First-principles data

r2SCAN gives Au migration by the interstitial mechanism in Ti2AlC in P63/mmc a local magnetic moment on Au in the transition state of 0 Bohr magnetons, a transition-state relaxation volume of 14.4 Å3, a shortest Au–Al separation in the transition-state geometry of 2.32 Å and a shortest Au–Ti separation in the transition-state geometry of 2.62 Å.